We ran r2SCAN on Ta4C3N in Pm-3m, No. 221 and found that its elongation of the equilibrium crystal shape is 1, its Wulff shape flatness is 1, its area fraction of the dominant facet family in the Wulff shape is 100 %, its ⟨γ⟩_Wulff is 1.574 J m-2 and its formation energy of a 5 nm nanoparticle is -0.614 eV atom⁻¹.